crystal & symmetry & case & method & result \\
\hline
MgCd$_{2}$ZnTe$_{4}$ & I$\bar{4}$, tetragonal & - & HSE06 hybrid DFT & calculated lowest direct bandgap 2.08 eV \\
CaFe2O4-type monocalcium gallate & - & - & r2SCAN+rVV10 & density ρ 5.66 g/cm³; E$_{hull}$ (compound itself excluded from the hull) -27 meV atom⁻¹; cohesive energy per atom 5.31 eV per atom \\
LiSrBi(102) slab & Pnma, orthorhombic & - & r2SCAN meta-GGA & surface energy per unit area 0.6 J m-2 \\
ZrTi3N4 & Cmmm & gap: HSE06 & PBEsol, with independent particles & absorber thickness for OD = 3 at λ = 193 nm 55 nm; n$_{film}$(193 nm) 2.38; extinction coefficient k of the film at 193 nm 1.89 \\
NbCoRu$_{2}$ & Amm2, orthorhombic & - & r2SCAN meta-GGA & V/N 14 A^3/atom \\
Na$_{3}$Ca$_{2}$Cl$_{7}$(010) slab & Cmc2$_{1}$, orthorhombic & - & r2SCAN meta-GGA & surface energy per unit area 0.3 J m-2 \\
Ag$_{2}$InGaS$_{4}$ & I$\bar{4}$, tetragonal & - & HSE06+D3 & total magnetic moment per atom 0.0 Bohr magnetons per atom \\
RbGeIO$_{6}$ & P312, trigonal & - & r2SCAN meta-GGA & phonon thermal conductivity κ$_{ph}$ in the direction where it is highest, from the Boltzmann equation with r2SCAN at room temperature 8.51 W/(m K) \\